{"compound": "MgZn2O3", "space_group": "C2221", "system": "Cu substituting for Mg, 1 in 8", "method": "DFT-r2SCAN", "substitutional energy [eV]": 5.01}
{"compound": "ordered TiTa0.5Nb0.5C", "space_group": "#156", "system": "neutral C vacancy defect (Vac(C)) (next to 3 Nb and 3 Ta), 48 atoms/cell", "method": "DFT-HSE06", "mean density of states in a window of roughly ±0.4 eV centred on E_F [states/eV per atom]": 0.514}
{"compound": "Bi2YbO4Br", "space_group": "#123", "system": "neutral Bi-on-Yb antisite defect (Bi(Yb)), 32-site supercell, all Δμ = 0 relative to the elemental phases", "method": "DFT-PBEsol", "remark": "doubtful: the result may have an error that comes from the set-up or the analysis", "defect formation energy [eV]": 2.48}
{"compound": "Hf4TaC5 (hafnium tantalum carbide)", "space_group": "#166", "system": "neutral C vacancy defect (Vac(C)) (site 1 of 3), 30 atoms/cell", "method": "DFT-PBEsol", "mean density of states in a window of roughly ±0.4 eV centred on E_F [states/eV per atom]": 0.223}
{"compound": "MgCu5Ga2 intermetallic", "space_group": "#123", "method": "DFT-r2SCAN", "a [angstrom]": 4.168, "cell length c [angstrom]": 5.970}
{"compound": "Ag2Cu3F8 (silver copper fluoride)", "space_group": "#12", "system": "(110) face, 15.3 Å thick layer", "method": "DFT-PBEsol", "largest single-site spin moment (m_max) [μ_B]": 0.711}
{"compound": "LiBaBi", "space_group": "P63/mmc", "system": "(11-20) surface, 12.4 Å film", "method": "mBEEF", "electron affinity [eV]": 2.84}
{"compound": "Ga2InN2As", "space_group": "#156", "system": "(11-20) face, 3.6 Å thick layer", "method": "SevenNet-l3i5 (machine-learned potential)", "E_surf [J m⁻²]": 0.35}
{"compound": "In4SnTe5 (indium tin telluride)", "space_group": "#139", "system": "(100) face, 6.6 Å thick layer", "method": "DFT-HSE06", "theoretical band gap [eV]": 0.00}
{"compound": "ZrCu2Ga intermetallic", "space_group": "#194", "system": "(10-10) face, 7.2 Å thick layer", "method": "DFT-r2SCAN", "mean density of states in a window of roughly ±0.2 eV centred on E_F [states/eV per atom]": 0.505}
{"compound": "ordered Sr0.8Ca0.2Te", "space_group": "#139", "system": "neutral Te vacancy defect (Vac(Te)) (next to 6 Sr), 30 atoms/cell", "method": "DFT-r2SCAN", "net spin magnetization integrated over the cell [μ_B]": 0.000, "largest single-site spin moment (m_max) [μ_B]": 0.000}
{"compound": "Sr2MgSb2 (strontium magnesium antimonide)", "space_group": "#36", "method": "DFT-HSE06", "theoretical E_g^dir [eV]": 1.671}
{"compound": "fcc Ag", "method": "rVV10", "remark": "doubtful", "mean density of states in a window of roughly ±0.4 eV centred on E_F [states/eV per atom]": 0.292}
{"compound": "ordered HfMo0.5W0.5O5", "space_group": "#6", "method": "DFT-PBEsol", "remark": "doubtful", "hole effective mass (harmonic mean over directions) [m0]": 2.569}
{"compound": "TiCo intermetallic", "space_group": "#221", "method": "DFT-r2SCAN", "mean density of states in a window of roughly ±0.4 eV centred on E_F [states/eV per atom]": 0.641, "spin polarisation near the Fermi level [%]": 63.44, "largest single-site spin moment (m_max) [μ_B]": 1.389}
{"compound": "Pd5AgSe (palladium silver selenide)", "space_group": "#123", "system": "Pt dopant on a Pd site (Pt(Pd)) (12-fold site), 1-in-20 replacement", "method": "DFT-r2SCAN", "mean density of states in a window of roughly ±0.4 eV centred on E_F [states/eV per atom]": 0.520}